{"compound": "tellurantimony (antimony tritelluride)", "method": "r2SCAN+rVV10", "lattice constant a [Å]": 4.283, "lattice constant c [Å]": 30.97, "experiment": "a = 4.26 Å"}
{"compound": "Ir3RhAl6", "space_group": "P3m1, no. 156", "method": "HSE06", "density of states within about 0.4 eV of the Fermi level [states/eV per atom]": 0.394}
{"compound": "VW4CN4", "space_group": "P3m1, no. 156", "system": "neutral W vacancy (Vac_W) (site 4 of 4), supercell size: 40 atoms", "method": "PBEsol+DMFT", "largest lasting moment of a d shell in the paramagnet [μB]": 0.134, "largest instantaneous moment of a d shell [μB]": 1.729}
{"compound": "TiAgIn(100) surface", "space_group": "C2/m, no. 12", "system": "21.4 Å slab", "method": "r2SCAN", "computed band gap [eV]": 0.00}
{"compound": "Al7As2Sb5", "space_group": "R3m, no. 160", "system": "Pb on the Al site (PbAl) (site 3 of 7), 1 out of 21", "method": "BEEF-vdW", "computed gap between filled and empty levels [eV]": 0.000}
{"compound": "NiAgZn4", "system": "(100) thin film, approximately 13 Å in thickness, {001}-oriented in the parent tetragonal frame, cadmium in place of the outermost zinc", "method": "r2SCAN", "work function [eV]": 3.85}
{"compound": "VCoSi", "space_group": "R-3m", "system": "neutral H interstitial, 24-atom cell, from the pure elements", "method": "r2SCAN", "formation energy [eV]": 0.12}
{"compound": "TaRhCu4", "space_group": "F-43m, no. 216", "system": "Pd on the Cu site (PdCu), 25% Pd-doped", "method": "HSE03", "density of states within about 0.4 eV of the Fermi level [states/eV per atom]": 0.460}